First-principles data

Q: What does r2SCAN give for zinc molybdate (space group P-1, No. 2)?
A: The formation energy is -1.98 eV/atom.
Experimentally, it has a formation enthalpy of -1139.7 kJ/mol.

Task: estimate the r2SCAN+rVV10 result for As4Te3S3 (space group P1, No. 1).
Answer: formation energy -0.07 eV/atom

Q: What does r2SCAN give for Pt2AgCd (space group I4/mmm, No. 139)?
A: The formation energy is -0.22 eV/atom.

Q: What does r2SCAN give for aluminum nitride (space group P4332, No. 212)?
A: The formation energy is -0.89 eV/atom.
In the lab, AlN (hexagonal, P63mc) shows a formation enthalpy of -318 kJ/mol (298.15 K).

Q: What does r2SCAN+rVV10 give for CsMg2BiSe (space group Cmcm, No. 63)?
A: The formation energy is -0.99 eV/atom.

Task: estimate the r2SCAN+rVV10 result for MgCdZnAsP (space group P3m1, No. 156).
Answer: formation energy -0.37 eV/atom

Q: What does r2SCAN give for BaLaY3Si3O13 (space group P-3, No. 147)?
A: The formation energy is -3.54 eV/atom.

Q: What does r2SCAN+U give for Mg3MnO4 (space group Pm-3m, No. 221)?
A: The formation energy is -2.75 eV/atom.

Task: estimate the r2SCAN result for BaRh3Ge2 (space group P6/mmm, No. 191).
Answer: formation energy -0.71 eV/atom

Q: What does HSE06 give for Hg2Ga4GeSiP8 (space group P-42m, No. 111)?
A: The formation energy is -0.25 eV/atom.

Task: estimate the r2SCAN+rVV10 result for PbSb2O6 (space group P-31m).
Answer: formation energy -1.60 eV/atom

Task: estimate the r2SCAN result for W2Be2C3 (space group P63/mmc, No. 194).
Answer: formation energy -0.21 eV/atom

Q: What does PBEsol give for Ag2Zn2Fe(PO4)3 (space group Cc, No. 9)?
A: The formation energy is -1.69 eV/atom.

Task: estimate the r2SCANh result for BeCdAs4 (space group F222, No. 22).
Answer: formation energy -0.09 eV/atom

Task: estimate the HSE06 result for Ag2PdPtS4 (space group C2/m, No. 12).
Answer: formation energy -0.32 eV/atom

Task: estimate the r2SCAN+rVV10 result for hafnium trisulfide (space group P21/m, No. 11).
Answer: formation energy -1.39 eV/atom

Q: What does r2SCAN give for MgGe2O5 (space group Pnma)?
A: The formation energy is -2.08 eV/atom.

Task: estimate the PBEsol result for Fe5Co5Al6Si4 (space group I-4).
Answer: formation energy -0.60 eV/atom

Q: What does r2SCAN give for Zr3O (space group R-3c, No. 167)?
A: The formation energy is -1.52 eV/atom.

Task: estimate the LDA result for LuHfRhIr (space group F-43m, No. 216).
Answer: formation energy -0.91 eV/atom

Q: What does r2SCAN give for Rh2Ir (space group P63/mmc, No. 194)?
A: The formation energy is 0.01 eV/atom.

Task: estimate the r2SCAN result for protactinium dicarbide (space group I4/mmm, No. 139).
Answer: formation energy -0.38 eV/atom

Task: estimate the r2SCAN result for Hf2BTe (space group P63/mmc).
Answer: formation energy -0.86 eV/atom

Q: What does r2SCAN give for strontium chlorate (space group P21, No. 4)?
A: The formation energy is -0.83 eV/atom.
In the lab, Sr(ClO3)2 (Fdd2) shows a formation enthalpy of -766 kJ/mol (single crystal, 298 K).